Calculated properties

[DFT (LDA)] TiSnS4 (P2/m): electronic DOS in a window of about ±0.2 eV centered on the Fermi energy = 0.188 states/eV per atom
[WC] HfTa2Si6 (hafnium tantalum silicide) (C222): electronic DOS in a window of about ±0.2 eV centered on the Fermi energy = 0.211 states/eV per atom
[r2SCAN+D3(BJ)] Li-Mg compound LiMg2 (P6_3/mmc) (remark: doubtful): electronic DOS in a window of about ±0.2 eV centered on the Fermi energy = 0.362 states/eV per atom
[DFT (PBE)] Nb-Zn compound NbZn3, slab cut parallel to the (111) plane, thickness ~9 Å, Ag replacing the outermost Zn atoms: electronic DOS in a window of about ±0.2 eV centered on the Fermi energy = 0.821 states/eV per atom